First-principles data

Within r²SCAN+rVV10, atomic N adsorbed on hydroxylated bixbyite In2O3(111), with 3.4 bridging OH per nm² (0.56/nm² coverage) (remark: the gap nearly closes, so it's sensitive to the cell and method; a bond of the surface opens) is found to have a minimum N-In distance between adsorbate N and surface In of 2.19 Å and a minimum N-O distance between adsorbate N and surface O of 1.32 Å.